Calculated properties

With MACE-MPA-0 (machine-learned potential), we obtain for Nb3Co2Cu in P-3m1 (-1% uniaxial strain along [11-20]) an elastic strain energy of 0.559 meV atom⁻¹ and a uniaxial stress σ (positive in tension) of -1.133 GPa.